Relaxed structures from a DFT study of the reaction O-H* + Zr(NMe2)4 → O-Zr(NMe2)3* + HNMe2 (first ligand exchange) on hydroxylated anatase TiO2(001), with 4.7 terminal OH per nm²

They can include metastable forms and reference structures, such as a clean host or a free molecule. Learned potentials proposed many of the starting structures, and made any amorphous part.

A slab (C6H29N3O78Ti36Zr), relaxed in r2SCAN+rVV10 with the first 63 atoms held:
153
Lattice="11.3252 0 0 0 11.3252 0 0 0 32.5" pbc="T T F"
H 8.209 0.358 6
H 1.219 0.565 6.51
H 5.074 3.08 6.616
O 7.602 0.597 6.709
H 11.316 2.146 6.725
O 0.296 0.587 6.818
O 3.492 0.589 6.821
H 3.692 1.567 6.768
H 7.426 2.144 6.76
O 11.254 3.138 6.788
O 4.137 3.077 6.883
O 7.269 3.125 6.881
O 0.017 5.879 7.621
O 3.733 5.895 7.627
O 7.56 5.909 7.598
O 11.28 9.149 7.622
O 3.805 9.166 7.598
O 7.571 9.197 7.658
Ti 11.31 4.165 8.206
Ti 3.755 10.856 8.22
Ti 7.536 10.867 8.233
Ti 3.772 4.221 8.28
Ti 7.527 4.213 8.252
Ti 11.322 10.812 8.269
Ti -0.001 7.499 8.414
Ti 3.772 7.538 8.405
Ti 7.549 7.511 8.417
O 9.453 11.131 8.65
O 5.666 11.151 8.643
O 1.91 3.917 8.657
O 9.411 4.004 8.693
O 5.644 4.198 8.778
O 5.663 7.532 8.775
O 9.434 7.519 8.785
O 1.884 7.566 8.78
O 1.871 10.9 8.752
O 3.765 3.738 10.233
O 7.541 3.722 10.218
O 11.323 3.737 10.187
O 7.551 11.246 10.197
O 11.315 11.25 10.237
O 3.781 11.277 10.204
O 3.774 7.502 10.328
O 7.546 7.479 10.333
O 11.324 7.494 10.337
Ti 1.874 3.714 10.639
Ti 9.431 3.734 10.633
Ti 5.655 11.305 10.639
Ti 9.438 11.298 10.65
Ti 5.659 3.75 10.664
Ti 1.887 7.501 10.727
Ti 5.658 7.518 10.728
Ti 9.437 7.51 10.728
Ti 1.89 11.271 10.658
O 1.876 1.839 11.058
O 5.665 1.846 11.06
O 9.434 1.844 11.06
O 1.883 5.615 11.093
O 5.657 5.632 11.125
O 9.435 5.617 11.103
O 1.894 9.389 11.119
O 5.66 9.404 11.093
O 9.427 9.398 11.096
O 1.885 11.288 12.641
O 5.659 11.299 12.622
O 9.452 11.284 12.604
O 1.889 3.737 12.676
O 5.668 3.744 12.69
O 9.413 3.738 12.678
O 1.843 7.506 12.683
O 5.656 7.525 12.692
O 9.444 7.505 12.696
Ti 1.866 9.412 13.044
Ti 5.656 9.423 13.028
Ti 9.45 9.406 13.034
Ti 1.887 1.842 13.111
Ti 5.682 1.844 13.106
Ti 9.465 1.826 13.093
Ti 1.848 5.597 13.1
Ti 5.629 5.598 13.099
Ti 9.428 5.572 13.109
O 3.765 9.452 13.427
O 7.552 9.477 13.42
O 0.012 1.91 13.516
O 3.794 1.878 13.54
O 7.566 1.884 13.512
O 3.757 5.682 13.505
O 11.32 9.464 13.455
O 11.281 5.626 13.581
O 7.53 5.708 13.56
O 9.45 1.31 14.951
O 1.911 1.455 15.012
O 5.697 1.49 15.023
O 1.884 5.856 15.046
O 1.884 9.312 14.998
O 5.661 9.346 14.97
O 9.429 9.332 14.985
O 5.616 5.687 15.107
O 9.38 5.643 15.18
Ti 3.768 9.385 15.34
Ti 7.548 9.376 15.328
Ti 11.319 9.347 15.398
Ti 0.016 1.313 15.508
Ti 7.593 1.329 15.466
Ti 3.796 1.356 15.491
Ti 7.544 5.998 15.493
Ti 3.753 6.06 15.472
Ti 11.319 5.985 15.575
O 3.801 7.711 16.115
O 7.538 7.668 16.056
O 11.279 7.675 16.181
O 3.797 10.983 16.162
O 7.534 10.958 16.186
O 0.004 10.912 16.251
O 7.794 2.434 16.809
O 11.241 2.439 16.766
O 3.83 2.431 16.884
H 3.77 3.426 16.94
H 0.114 3.902 16.92
O 0.177 4.922 16.984
O 3.593 4.978 16.99
H 6.213 4.837 17.101
O 7.167 5.008 17.122
H 2.697 5.021 17.361
H 9.229 6.589 17.844
H 10.219 1.994 18.083
H 8.517 0.335 18.307
Zr 8.049 3.516 18.504
H 6.203 1.192 18.59
C 9.439 6.436 18.9
N 9.709 1.941 18.988
H 10.523 6.532 19.036
C 9.194 0.564 19.129
H 10.017 11.169 19.108
H 4.73 1.924 19.213
N 8.955 5.15 19.342
C 5.783 1.729 19.443
H 8.95 7.247 19.459
N 6.505 2.973 19.689
H 11.172 3.203 19.809
H 0.199 1.469 19.968
C 10.735 2.225 20.005
H 8.658 0.47 20.075
H 5.833 1.071 20.322
H 4.853 3.932 20.566
C 5.911 3.726 20.776
C 9.132 4.97 20.77
H 6.416 4.683 20.911
H 10.291 2.219 21.001
H 8.734 4.001 21.103
H 10.191 5.002 21.065
H 8.603 5.747 21.341
H 5.958 3.171 21.724
